Compound	Space group	System	Theory	Surface energy γ [J/m²]
KPbP(112̄0) surface	P6₃mc	t_film = 4.1 Å	DFT-r2SCAN	0.38